Relaxed structures from a DFT study of Ni at the (11-23)[1-100] symmetric tilt grain boundary in hcp Ru

They can include metastable forms and reference structures, such as a clean host or a free molecule. Learned potentials proposed many of the starting structures, and made any amorphous part.

A periodic cell (NiRu155), relaxed in r2SCAN with the first 21 atoms held:
156
Lattice="7.0255 -5.8839 0 7.0255 5.8839 0 0 0 26.038" pbc="T T T"
Ru 4.684 -3.165 0
Ru 9.367 -3.165 0
Ru 7.025 2.719 0
Ru 1.209 0.243 0.578
Ru 5.892 0.243 0.578
Ru 10.576 0.243 0.578
Ru 6.915 -2.147 1.208
Ru 4.573 3.737 1.208
Ru 9.257 3.737 1.208
Ru 6.079 -4.632 1.687
Ru 3.737 1.252 1.687
Ru 8.42 1.252 1.687
Ru 7.972 -4.632 24.351
Ru 5.631 1.252 24.351
Ru 10.314 1.252 24.351
Ru 7.135 -2.147 24.83
Ru 4.794 3.737 24.83
Ru 9.478 3.737 24.83
Ru 3.475 0.243 25.46
Ru 8.159 0.243 25.46
Ru 12.842 0.243 25.46
Ru 4.517 -1.295 2.037
Ru 9.202 -1.296 2.039
Ru 6.86 4.588 2.037
Ru 8.4 -3.763 2.561
Ru 6.058 2.121 2.561
Ru 10.742 2.12 2.562
Ru 2.169 -0.34 3.083
Ru 6.852 -0.339 3.083
Ru 11.536 -0.341 3.084
Ru 6.062 -2.798 3.598
Ru 3.721 3.088 3.599
Ru 8.404 3.088 3.598
Ru 6.862 -5.288 4.08
Ru 4.519 0.596 4.081
Ru 9.203 0.597 4.081
Ru 3.726 -1.888 4.546
Ru 8.41 -1.888 4.546
Ru 6.068 3.997 4.546
Ru 2.165 1.527 5.038
Ru 6.849 1.527 5.039
Ru 11.532 1.529 5.036
Ru 1.387 -0.941 5.533
Ru 6.073 -0.941 5.533
Ru 10.757 -0.942 5.533
Ru 6.854 -3.421 6.022
Ru 4.514 2.457 6.028
Ru 9.198 2.462 6.025
Ru 3.721 -0.02 6.516
Ru 8.409 -0.02 6.516
Ru 13.091 -0.024 6.513
Ru 4.513 -2.5 7.004
Ru 9.2 -2.502 7.005
Ru 6.857 3.38 7.008
Ru 1.389 0.904 7.495
Ru 6.074 0.902 7.494
Ru 10.756 0.902 7.493
Ru 2.16 -1.569 7.996
Ru 6.851 -1.569 7.984
Ru 11.53 -1.57 7.991
Ru 6.067 -4.028 8.485
Ru 3.73 1.841 8.497
Ru 8.409 1.846 8.487
Ru 4.519 -0.636 8.944
Ru 9.205 -0.638 8.947
Ru 6.864 5.252 8.95
Ru 8.404 -3.133 9.43
Ru 6.067 2.758 9.437
Ru 10.738 2.757 9.43
Ru 2.168 0.296 9.938
Ru 6.845 0.3 9.939
Ru 11.533 0.295 9.932
Ru 6.057 -2.175 10.441
Ru 10.736 -2.164 10.472
Ru 8.405 3.722 10.496
Ru 6.856 -4.625 10.994
Ru 4.547 1.259 11.002
Ru 9.192 1.255 11.011
Ru 3.744 -1.264 11.348
Ru 8.401 -1.284 11.342
Ru 6.065 4.611 11.339
Ru 4.57 -3.771 11.803
Ru 9.263 -3.782 11.818
Ru 6.908 2.092 11.821
Ni 5.927 -0.375 12.305
Ru 1.208 -0.272 12.428
Ru 10.59 -0.288 12.405
Ru 4.682 3.134 13.027
Ru 9.394 3.157 13.041
Ru 7.041 -2.725 13.053
Ru 3.501 -0.22 13.579
Ru 8.087 -0.23 13.58
Ru 12.837 -0.223 13.595
Ru 4.782 -3.698 14.212
Ru 9.464 -3.707 14.229
Ru 7.124 2.201 14.221
Ru 5.629 -1.201 14.659
Ru 10.297 -1.217 14.688
Ru 7.981 4.666 14.7
Ru 9.517 1.311 15.04
Ru 7.189 -4.567 15.053
Ru 4.835 1.339 15.071
Ru 3.304 -2.107 15.572
Ru 7.982 -2.094 15.572
Ru 5.641 3.791 15.575
Ru 2.511 0.363 16.095
Ru 7.189 0.366 16.083
Ru 11.875 0.363 16.087
Ru 5.643 -3.053 16.594
Ru 10.324 -3.062 16.611
Ru 7.988 2.817 16.613
Ru 4.85 -0.583 17.082
Ru 9.526 -0.581 17.09
Ru 7.185 5.302 17.094
Ru 7.975 -3.985 17.558
Ru 5.639 1.902 17.56
Ru 10.32 1.9 17.552
Ru 2.518 -1.52 18.05
Ru 7.2 -1.518 18.045
Ru 11.882 -1.516 18.05
Ru 3.293 0.944 18.539
Ru 7.974 0.948 18.541
Ru 12.658 0.95 18.541
Ru 4.853 -2.458 19.029
Ru 9.535 -2.458 19.037
Ru 7.193 3.427 19.036
Ru 0.958 0.022 19.524
Ru 5.641 0.021 19.523
Ru 10.325 0.022 19.524
Ru 7.193 -3.387 20.014
Ru 4.851 2.497 20.016
Ru 9.536 2.497 20.013
Ru 3.294 -0.911 20.504
Ru 7.976 -0.91 20.505
Ru 12.66 -0.909 20.506
Ru 2.52 1.558 21.001
Ru 7.203 1.557 21.001
Ru 11.886 1.559 21.001
Ru 5.641 -1.86 21.493
Ru 10.324 -1.86 21.495
Ru 7.983 4.023 21.494
Ru 7.19 -5.263 21.956
Ru 4.848 0.621 21.955
Ru 9.532 0.621 21.956
Ru 7.988 -2.776 22.44
Ru 5.647 3.108 22.44
Ru 10.33 3.108 22.44
Ru 2.518 -0.324 22.955
Ru 7.201 -0.324 22.956
Ru 11.885 -0.324 22.956
Ru 5.65 -3.75 23.477
Ru 3.308 2.134 23.477
Ru 7.992 2.134 23.477
Ru 4.85 -1.288 24.006
Ru 9.534 -1.288 24.006
Ru 7.193 4.596 24.005

A periodic cell (NiRu155), relaxed in r2SCAN with the first 21 atoms held:
156
Lattice="7.0255 -5.8839 0 7.0255 5.8839 0 0 0 26.038" pbc="T T T"
Ru 4.684 -3.165 0
Ru 9.367 -3.165 0
Ru 7.025 2.719 0
Ru 1.209 0.243 0.578
Ru 5.892 0.243 0.578
Ru 10.576 0.243 0.578
Ru 6.915 -2.147 1.208
Ru 4.573 3.737 1.208
Ru 9.257 3.737 1.208
Ru 6.079 -4.632 1.687
Ru 3.737 1.252 1.687
Ru 8.42 1.252 1.687
Ru 7.972 -4.632 24.351
Ru 5.631 1.252 24.351
Ru 10.314 1.252 24.351
Ru 7.135 -2.147 24.83
Ru 4.794 3.737 24.83
Ru 9.478 3.737 24.83
Ru 3.475 0.243 25.46
Ru 8.159 0.243 25.46
Ru 12.842 0.243 25.46
Ru 4.516 -1.291 2.037
Ru 9.199 -1.29 2.037
Ru 6.858 4.593 2.036
Ru 8.399 -3.756 2.561
Ru 6.057 2.127 2.562
Ru 10.74 2.127 2.562
Ru 2.163 -0.334 3.085
Ru 6.848 -0.331 3.083
Ru 11.531 -0.331 3.085
Ru 6.057 -2.784 3.597
Ru 3.716 3.1 3.6
Ru 8.399 3.1 3.598
Ru 6.854 -5.275 4.082
Ru 4.513 0.611 4.082
Ru 9.197 0.612 4.083
Ru 3.72 -1.87 4.545
Ru 8.403 -1.874 4.546
Ru 6.061 4.01 4.546
Ru 2.156 1.545 5.037
Ru 6.842 1.546 5.037
Ru 11.522 1.547 5.037
Ru 1.381 -0.923 5.536
Ru 6.064 -0.924 5.535
Ru 10.748 -0.929 5.54
Ru 6.844 -3.403 6.025
Ru 4.505 2.483 6.028
Ru 9.187 2.477 6.026
Ru 3.714 0.005 6.515
Ru 8.395 -0.001 6.516
Ru 13.078 0 6.514
Ru 4.502 -2.475 7.006
Ru 9.186 -2.477 7.004
Ru 6.843 3.405 7.007
Ru 1.373 0.929 7.49
Ru 6.059 0.93 7.498
Ru 10.745 0.932 7.498
Ru 2.15 -1.528 7.999
Ru 6.833 -1.538 7.99
Ru 11.514 -1.539 8.001
Ru 6.054 -4.009 8.478
Ru 3.711 1.87 8.493
Ru 8.393 1.879 8.488
Ru 4.508 -0.606 8.949
Ru 9.185 -0.607 8.945
Ru 6.846 5.276 8.951
Ru 3.708 -3.097 9.43
Ru 8.395 -3.085 9.43
Ru 6.042 2.787 9.433
Ru 2.151 0.334 9.932
Ru 11.536 0.333 9.947
Ru 6.821 0.329 9.961
Ru 6.043 -2.129 10.48
Ru 10.704 -2.12 10.486
Ru 8.389 3.76 10.465
Ru 6.831 -4.598 10.971
Ru 4.475 1.305 11.011
Ru 9.194 1.295 10.992
Ru 3.71 -1.234 11.332
Ru 8.4 -1.246 11.323
Ru 6.067 4.63 11.347
Ni 9.189 -3.743 11.747
Ru 4.547 -3.73 11.82
Ru 6.909 2.152 11.817
Ru 10.576 -0.257 12.424
Ru 1.233 -0.19 12.43
Ru 5.881 -0.239 12.433
Ru 7.109 -2.747 13.043
Ru 9.342 3.168 13.003
Ru 4.71 3.153 13.058
Ru 3.485 -0.261 13.617
Ru 8.148 -0.258 13.61
Ru 12.842 -0.257 13.606
Ru 4.82 -3.734 14.215
Ru 9.514 -3.741 14.16
Ru 7.145 2.143 14.232
Ru 5.668 -1.264 14.691
Ru 10.332 -1.253 14.693
Ru 7.981 4.635 14.697
Ru 7.212 -4.603 15.04
Ru 4.876 1.276 15.049
Ru 9.551 1.286 15.039
Ru 3.323 -2.13 15.568
Ru 8.021 -2.147 15.564
Ru 5.663 3.752 15.583
Ru 2.526 0.332 16.081
Ru 7.217 0.325 16.101
Ru 11.897 0.332 16.096
Ru 5.661 -3.101 16.613
Ru 10.335 -3.107 16.586
Ru 8.005 2.785 16.608
Ru 4.864 -0.616 17.088
Ru 9.545 -0.612 17.089
Ru 7.203 5.271 17.093
Ru 7.994 -4.015 17.551
Ru 5.652 1.864 17.554
Ru 10.339 1.869 17.554
Ru 11.894 -1.554 18.043
Ru 2.532 -1.546 18.045
Ru 7.216 -1.549 18.046
Ru 3.305 0.923 18.536
Ru 7.99 0.923 18.544
Ru 12.672 0.921 18.544
Ru 4.863 -2.482 19.034
Ru 9.548 -2.484 19.028
Ru 7.205 3.401 19.033
Ru 0.97 -0.004 19.524
Ru 5.653 -0.003 19.524
Ru 10.336 -0.001 19.524
Ru 7.204 -3.409 20.014
Ru 4.861 2.475 20.013
Ru 9.545 2.478 20.014
Ru 3.304 -0.929 20.503
Ru 7.987 -0.93 20.504
Ru 12.67 -0.93 20.503
Ru 2.527 1.54 20.999
Ru 7.211 1.54 20.999
Ru 11.894 1.539 21
Ru 5.648 -1.877 21.493
Ru 10.331 -1.876 21.491
Ru 7.989 4.008 21.492
Ru 7.196 -5.276 21.956
Ru 4.854 0.606 21.957
Ru 9.537 0.606 21.956
Ru 7.994 -2.787 22.439
Ru 5.652 3.097 22.439
Ru 10.336 3.098 22.44
Ru 2.521 -0.332 22.954
Ru 7.204 -0.333 22.954
Ru 11.888 -0.333 22.954
Ru 5.653 -3.758 23.477
Ru 3.311 2.126 23.477
Ru 7.995 2.126 23.477
Ru 4.852 -1.293 24.004
Ru 9.535 -1.293 24.004
Ru 7.193 4.591 24.005

A periodic cell (NiRu155), relaxed in r2SCAN with the first 21 atoms held:
156
Lattice="7.0255 -5.8839 0 7.0255 5.8839 0 0 0 26.038" pbc="T T T"
Ru 4.684 -3.165 0
Ru 9.367 -3.165 0
Ru 7.025 2.719 0
Ru 1.209 0.243 0.578
Ru 5.892 0.243 0.578
Ru 10.576 0.243 0.578
Ru 6.915 -2.147 1.208
Ru 4.573 3.737 1.208
Ru 9.257 3.737 1.208
Ru 6.079 -4.632 1.687
Ru 3.737 1.252 1.687
Ru 8.42 1.252 1.687
Ru 7.972 -4.632 24.351
Ru 5.631 1.252 24.351
Ru 10.314 1.252 24.351
Ru 7.135 -2.147 24.83
Ru 4.794 3.737 24.83
Ru 9.478 3.737 24.83
Ru 3.475 0.243 25.46
Ru 8.159 0.243 25.46
Ru 12.842 0.243 25.46
Ru 4.517 -1.293 2.038
Ru 9.201 -1.293 2.036
Ru 6.859 4.59 2.037
Ru 8.4 -3.762 2.564
Ru 6.058 2.125 2.562
Ru 10.741 2.125 2.561
Ru 2.169 -0.333 3.081
Ru 6.85 -0.334 3.084
Ru 11.535 -0.334 3.082
Ru 6.061 -2.789 3.599
Ru 3.72 3.095 3.597
Ru 8.404 3.098 3.598
Ru 6.859 -5.278 4.08
Ru 4.518 0.604 4.082
Ru 9.201 0.605 4.082
Ru 3.723 -1.876 4.545
Ru 8.408 -1.878 4.546
Ru 6.068 4.007 4.545
Ru 2.161 1.541 5.038
Ru 6.847 1.536 5.04
Ru 11.529 1.538 5.038
Ru 1.387 -0.935 5.534
Ru 6.069 -0.931 5.536
Ru 10.755 -0.932 5.533
Ru 6.852 -3.41 6.025
Ru 4.514 2.472 6.022
Ru 9.196 2.472 6.026
Ru 3.722 -0.007 6.514
Ru 8.407 -0.007 6.515
Ru 13.088 -0.005 6.512
Ru 4.511 -2.49 7.009
Ru 9.197 -2.485 7.003
Ru 6.852 3.399 7.01
Ru 1.386 0.927 7.5
Ru 6.071 0.919 7.499
Ru 10.752 0.917 7.493
Ru 2.163 -1.55 7.991
Ru 6.844 -1.552 7.991
Ru 11.526 -1.552 7.986
Ru 6.067 -4.02 8.485
Ru 3.72 1.863 8.484
Ru 8.41 1.86 8.487
Ru 4.517 -0.618 8.947
Ru 6.857 5.262 8.949
Ru 9.191 -0.606 8.954
Ru 3.73 -3.107 9.438
Ru 8.403 -3.096 9.425
Ru 6.039 2.782 9.441
Ru 2.163 0.326 9.942
Ru 6.857 0.33 9.94
Ru 11.533 0.308 9.939
Ru 6.069 -2.13 10.47
Ru 10.746 -2.149 10.462
Ru 8.4 3.745 10.463
Ru 6.855 -4.596 10.987
Ru 4.506 1.268 11
Ru 9.183 1.272 10.961
Ru 3.731 -1.267 11.333
Ni 8.41 -1.295 11.284
Ru 6.091 4.619 11.338
Ru 4.574 -3.769 11.821
Ru 9.24 -3.726 11.804
Ru 6.922 2.124 11.815
Ru 5.887 -0.267 12.444
Ru 10.518 -0.306 12.391
Ru 1.207 -0.244 12.439
Ru 7.043 -2.719 13.008
Ru 4.692 3.144 13.022
Ru 9.364 3.155 13.019
Ru 8.15 -0.243 13.543
Ru 3.481 -0.233 13.589
Ru 12.791 -0.235 13.586
Ru 4.794 -3.716 14.23
Ru 9.47 -3.729 14.22
Ru 7.133 2.155 14.226
Ru 5.629 -1.249 14.704
Ru 10.321 -1.24 14.685
Ru 7.964 4.64 14.696
Ru 7.182 -4.592 15.037
Ru 9.524 1.297 15.037
Ru 4.849 1.299 15.054
Ru 3.301 -2.123 15.574
Ru 7.989 -2.124 15.566
Ru 5.647 3.763 15.571
Ru 2.512 0.337 16.09
Ru 7.208 0.331 16.075
Ru 11.877 0.339 16.094
Ru 5.647 -3.092 16.615
Ru 10.327 -3.092 16.608
Ru 7.987 2.792 16.61
Ru 4.847 -0.604 17.092
Ru 9.53 -0.608 17.087
Ru 7.186 5.281 17.09
Ru 7.981 -4.003 17.551
Ru 5.642 1.876 17.554
Ru 10.322 1.878 17.553
Ru 2.518 -1.537 18.05
Ru 7.202 -1.537 18.046
Ru 11.885 -1.539 18.047
Ru 3.292 0.932 18.542
Ru 7.977 0.93 18.541
Ru 12.66 0.93 18.544
Ru 4.851 -2.476 19.035
Ru 9.535 -2.476 19.033
Ru 7.194 3.407 19.034
Ru 0.958 0.004 19.523
Ru 5.643 0.004 19.524
Ru 10.326 0.003 19.522
Ru 7.195 -3.401 20.013
Ru 4.852 2.482 20.014
Ru 9.536 2.482 20.014
Ru 3.294 -0.924 20.505
Ru 7.978 -0.923 20.504
Ru 12.661 -0.924 20.505
Ru 2.52 1.546 21.001
Ru 7.204 1.545 21
Ru 11.887 1.545 21.001
Ru 5.641 -1.871 21.494
Ru 10.325 -1.871 21.494
Ru 7.983 4.013 21.494
Ru 7.19 -5.274 21.956
Ru 4.848 0.61 21.956
Ru 9.533 0.61 21.956
Ru 7.988 -2.784 22.439
Ru 5.647 3.099 22.439
Ru 10.331 3.1 22.44
Ru 2.517 -0.33 22.955
Ru 7.201 -0.331 22.955
Ru 11.885 -0.331 22.955
Ru 5.65 -3.756 23.477
Ru 3.309 2.128 23.478
Ru 7.993 2.128 23.477
Ru 4.85 -1.292 24.005
Ru 9.533 -1.292 24.005
Ru 7.192 4.592 24.005

A periodic cell (NiRu155), relaxed in r2SCAN with the first 21 atoms held:
156
Lattice="7.0255 -5.8839 0 7.0255 5.8839 0 0 0 26.038" pbc="T T T"
Ru 4.684 -3.165 0
Ru 9.367 -3.165 0
Ru 7.025 2.719 0
Ru 1.209 0.243 0.578
Ru 5.892 0.243 0.578
Ru 10.576 0.243 0.578
Ru 6.915 -2.147 1.208
Ru 4.573 3.737 1.208
Ru 9.257 3.737 1.208
Ru 6.079 -4.632 1.687
Ru 3.737 1.252 1.687
Ru 8.42 1.252 1.687
Ru 7.972 -4.632 24.351
Ru 5.631 1.252 24.351
Ru 10.314 1.252 24.351
Ru 7.135 -2.147 24.83
Ru 4.794 3.737 24.83
Ru 9.478 3.737 24.83
Ru 3.475 0.243 25.46
Ru 8.159 0.243 25.46
Ru 12.842 0.243 25.46
Ru 4.518 -1.294 2.036
Ru 9.2 -1.292 2.038
Ru 6.859 4.59 2.035
Ru 8.401 -3.761 2.56
Ru 6.058 2.123 2.561
Ru 10.742 2.125 2.558
Ru 2.167 -0.335 3.084
Ru 6.852 -0.334 3.082
Ru 11.533 -0.334 3.081
Ru 6.061 -2.79 3.598
Ru 3.72 3.089 3.601
Ru 8.404 3.096 3.598
Ru 6.859 -5.283 4.081
Ru 4.519 0.601 4.082
Ru 9.202 0.598 4.081
Ru 3.725 -1.881 4.544
Ru 8.408 -1.881 4.545
Ru 6.065 4.001 4.542
Ru 2.159 1.536 5.037
Ru 6.845 1.537 5.036
Ru 11.528 1.536 5.034
Ru 1.385 -0.934 5.534
Ru 6.07 -0.939 5.535
Ru 10.755 -0.934 5.535
Ru 6.853 -3.415 6.02
Ru 4.514 2.47 6.025
Ru 9.195 2.482 6.029
Ru 3.719 -0.012 6.511
Ru 8.404 -0.009 6.513
Ru 13.086 -0.012 6.51
Ru 4.512 -2.494 7.001
Ru 9.194 -2.497 7.005
Ru 6.852 3.392 7.001
Ru 1.388 0.929 7.491
Ru 6.069 0.914 7.49
Ru 10.75 0.909 7.493
Ru 6.832 -1.553 7.995
Ru 11.538 -1.554 7.994
Ru 2.157 -1.542 7.998
Ru 6.061 -4.031 8.483
Ru 3.711 1.863 8.476
Ru 8.408 1.857 8.48
Ru 4.511 -0.62 8.939
Ru 9.196 -0.632 8.949
Ru 6.859 5.262 8.943
Ru 8.401 -3.128 9.416
Ru 6.058 2.765 9.42
Ru 10.74 2.77 9.421
Ni 2.166 0.305 9.899
Ru 6.855 0.31 9.936
Ru 11.521 0.317 9.934
Ru 6.064 -2.141 10.461
Ru 10.735 -2.15 10.464
Ru 8.396 3.755 10.482
Ru 6.86 -4.627 10.985
Ru 4.514 1.263 10.984
Ru 9.187 1.276 10.996
Ru 3.702 -1.272 11.307
Ru 8.42 -1.282 11.34
Ru 6.05 4.621 11.328
Ru 9.256 -3.83 11.777
Ru 4.592 -3.739 11.806
Ru 6.89 2.128 11.802
Ru 1.232 -0.297 12.384
Ru 5.885 -0.276 12.42
Ru 10.587 -0.255 12.42
Ru 7.046 -2.738 13.036
Ru 4.695 3.158 13.035
Ru 9.38 3.156 13.034
Ru 3.473 -0.229 13.581
Ru 8.157 -0.234 13.583
Ru 12.844 -0.235 13.594
Ru 4.788 -3.725 14.222
Ru 9.471 -3.706 14.2
Ru 7.135 2.164 14.215
Ru 5.627 -1.242 14.695
Ru 10.317 -1.237 14.698
Ru 7.973 4.651 14.686
Ru 4.849 1.306 15.049
Ru 9.532 1.301 15.049
Ru 7.187 -4.572 15.059
Ru 3.307 -2.115 15.575
Ru 7.993 -2.114 15.573
Ru 5.655 3.767 15.576
Ru 7.197 0.344 16.09
Ru 11.885 0.344 16.096
Ru 2.515 0.35 16.084
Ru 5.645 -3.084 16.611
Ru 10.328 -3.083 16.607
Ru 7.989 2.802 16.608
Ru 4.848 -0.598 17.092
Ru 9.531 -0.599 17.094
Ru 7.194 5.286 17.092
Ru 7.985 -4 17.556
Ru 5.641 1.884 17.556
Ru 10.325 1.884 17.555
Ru 2.519 -1.532 18.046
Ru 7.203 -1.532 18.05
Ru 11.888 -1.534 18.048
Ru 3.295 0.936 18.541
Ru 7.978 0.935 18.543
Ru 12.662 0.935 18.544
Ru 4.854 -2.47 19.036
Ru 9.538 -2.47 19.035
Ru 7.196 3.413 19.034
Ru 0.96 0.009 19.525
Ru 5.644 0.009 19.525
Ru 10.328 0.009 19.526
Ru 7.195 -3.398 20.015
Ru 4.853 2.485 20.015
Ru 9.537 2.486 20.014
Ru 3.295 -0.92 20.505
Ru 7.979 -0.92 20.505
Ru 12.663 -0.92 20.505
Ru 2.522 1.549 21.001
Ru 7.205 1.549 21.002
Ru 11.889 1.549 21.002
Ru 5.642 -1.867 21.495
Ru 10.326 -1.867 21.495
Ru 7.984 4.016 21.494
Ru 7.191 -5.27 21.957
Ru 4.849 0.614 21.957
Ru 9.533 0.614 21.957
Ru 7.99 -2.782 22.44
Ru 5.648 3.102 22.44
Ru 10.332 3.103 22.44
Ru 2.518 -0.329 22.955
Ru 7.202 -0.329 22.956
Ru 11.885 -0.329 22.956
Ru 5.651 -3.754 23.477
Ru 3.309 2.129 23.478
Ru 7.992 2.13 23.478
Ru 4.851 -1.291 24.006
Ru 9.534 -1.291 24.006
Ru 7.192 4.593 24.006

A periodic cell (NiRu155), relaxed in r2SCAN with the first 21 atoms held:
156
Lattice="7.0255 -5.8839 0 7.0255 5.8839 0 0 0 26.038" pbc="T T T"
Ru 4.684 -3.165 0
Ru 9.367 -3.165 0
Ru 7.025 2.719 0
Ru 1.209 0.243 0.578
Ru 5.892 0.243 0.578
Ru 10.576 0.243 0.578
Ru 6.915 -2.147 1.208
Ru 4.573 3.737 1.208
Ru 9.257 3.737 1.208
Ru 6.079 -4.632 1.687
Ru 3.737 1.252 1.687
Ru 8.42 1.252 1.687
Ru 7.972 -4.632 24.351
Ru 5.631 1.252 24.351
Ru 10.314 1.252 24.351
Ru 7.135 -2.147 24.83
Ru 4.794 3.737 24.83
Ru 9.478 3.737 24.83
Ru 3.475 0.243 25.46
Ru 8.159 0.243 25.46
Ru 12.842 0.243 25.46
Ru 4.517 -1.292 2.038
Ru 9.2 -1.292 2.036
Ru 6.856 4.595 2.035
Ru 8.401 -3.756 2.561
Ru 6.06 2.131 2.56
Ru 10.74 2.13 2.559
Ru 2.165 -0.328 3.084
Ru 6.851 -0.335 3.086
Ru 11.535 -0.33 3.083
Ru 6.06 -2.786 3.6
Ru 3.72 3.097 3.599
Ru 8.402 3.093 3.599
Ru 6.859 -5.273 4.08
Ru 4.518 0.607 4.079
Ru 9.201 0.61 4.082
Ru 3.725 -1.871 4.544
Ru 8.41 -1.872 4.546
Ru 6.068 4.012 4.543
Ru 2.163 1.544 5.036
Ru 6.843 1.546 5.04
Ru 11.529 1.541 5.039
Ru 1.386 -0.913 5.543
Ru 6.068 -0.925 5.535
Ru 10.752 -0.927 5.532
Ru 6.854 -3.404 6.024
Ru 4.511 2.48 6.021
Ru 9.198 2.484 6.023
Ru 3.72 -0.001 6.512
Ru 8.403 -0.003 6.512
Ru 13.087 -0.003 6.512
Ru 4.511 -2.479 7.004
Ru 9.187 -2.462 7.007
Ru 6.854 3.402 7.005
Ru 1.388 0.934 7.497
Ru 6.054 0.931 7.496
Ru 10.767 0.935 7.498
Ru 2.157 -1.54 7.992
Ru 6.856 -1.533 7.984
Ru 11.527 -1.544 7.987
Ru 6.076 -4.006 8.482
Ru 3.713 1.874 8.481
Ru 8.409 1.869 8.485
Ru 4.514 -0.61 8.938
Ru 9.192 -0.611 8.923
Ru 6.859 5.281 8.941
Ru 3.713 -3.098 9.428
Ni 8.392 -3.105 9.39
Ru 6.062 2.789 9.424
Ru 6.844 0.335 9.939
Ru 11.525 0.333 9.933
Ru 2.16 0.345 9.963
Ru 10.734 -2.134 10.448
Ru 6.058 -2.131 10.454
Ru 8.402 3.76 10.465
Ru 6.857 -4.599 10.975
Ru 4.514 1.298 10.986
Ru 9.191 1.28 10.998
Ru 3.751 -1.251 11.325
Ru 8.408 -1.291 11.306
Ru 6.046 4.638 11.328
Ru 4.579 -3.739 11.812
Ru 9.228 -3.706 11.784
Ru 6.913 2.155 11.807
Ru 10.59 -0.261 12.418
Ru 1.207 -0.236 12.434
Ru 5.88 -0.229 12.456
Ru 7.01 -2.713 13.016
Ru 4.697 3.147 13.025
Ru 9.367 3.153 13.014
Ru 3.467 -0.267 13.603
Ru 8.174 -0.251 13.555
Ru 12.841 -0.253 13.602
Ru 9.478 -3.759 14.19
Ru 4.794 -3.746 14.226
Ru 7.139 2.133 14.222
Ru 5.629 -1.26 14.709
Ru 10.314 -1.262 14.694
Ru 7.976 4.626 14.701
Ru 7.191 -4.601 15.048
Ru 4.851 1.277 15.043
Ru 9.531 1.281 15.044
Ru 3.31 -2.136 15.574
Ru 8 -2.139 15.564
Ru 5.652 3.747 15.571
Ru 2.517 0.325 16.096
Ru 7.204 0.323 16.092
Ru 11.884 0.324 16.098
Ru 5.646 -3.105 16.613
Ru 10.328 -3.105 16.603
Ru 7.989 2.778 16.608
Ru 4.847 -0.614 17.095
Ru 9.533 -0.618 17.088
Ru 7.19 5.269 17.093
Ru 7.985 -4.015 17.553
Ru 5.643 1.867 17.555
Ru 10.326 1.867 17.558
Ru 11.888 -1.55 18.048
Ru 2.52 -1.548 18.048
Ru 7.205 -1.549 18.047
Ru 3.295 0.922 18.543
Ru 7.98 0.919 18.541
Ru 12.663 0.919 18.545
Ru 4.854 -2.485 19.036
Ru 9.538 -2.485 19.031
Ru 7.196 3.398 19.034
Ru 0.961 -0.004 19.525
Ru 5.645 -0.005 19.525
Ru 10.328 -0.004 19.524
Ru 7.196 -3.409 20.014
Ru 4.854 2.474 20.014
Ru 9.537 2.474 20.014
Ru 3.296 -0.93 20.506
Ru 7.98 -0.931 20.505
Ru 12.664 -0.931 20.505
Ru 2.521 1.539 21.001
Ru 7.205 1.539 21.001
Ru 11.889 1.538 21.002
Ru 5.643 -1.877 21.494
Ru 10.327 -1.877 21.494
Ru 7.985 4.007 21.494
Ru 7.191 -5.278 21.957
Ru 4.85 0.606 21.957
Ru 9.533 0.605 21.957
Ru 7.99 -2.788 22.44
Ru 5.648 3.096 22.44
Ru 10.332 3.097 22.44
Ru 2.518 -0.334 22.955
Ru 7.202 -0.334 22.955
Ru 11.885 -0.334 22.955
Ru 5.651 -3.758 23.478
Ru 3.309 2.125 23.478
Ru 7.993 2.126 23.478
Ru 4.85 -1.293 24.005
Ru 9.534 -1.294 24.005
Ru 7.192 4.591 24.005
